Computed values

* ordered K$_{0.25}$Rb$_{0.75}$TaO$_{3}$ (space group Cm): DFT-LDA (remark: doubtful: it includes the strain energy of another functional's geometry) RbTaO$_{3}$–KTaO$_{3}$ mixing energy (C2/m endmembers as reference) 0.055 meV/atom